Calculated properties

| compound | space group | functional | result |
|---|---|---|---|
| LaMoN3 | Ama2 | r²SCAN | mean Bader charge (La) 2.05 e; mean Bader charge (Mo) 2.27 e; mean Bader charge (N) -1.44 e |
| HgSn2Bi2 | P4/mbm | r2SCAN+rVV10 | reflectance (450 nm) 76 %; reflectance (550 nm) 76 %; reflectance (633 nm) 76 %; reflectance (650 nm) 75 % |